Calculated properties

the MoSeTe/WSSe vdW heterojunction was studied in r2SCAN+rVV10 with HSE06 band edges (remark: this method failed a lab check: barrier for holes), where its VBO (WSSe relative to MoSeTe) equals -0.202 eV.
PtSSe on SnSb2Te4 was studied in r2SCAN+rVV10 with HSE06 band edges, where its CBO (PtSSe relative to SnSb2Te4) equals 0.646 eV.